* Gd2Zn2O5 [C2/c, #15]: PBE+U formation energy -2.78 eV atom⁻¹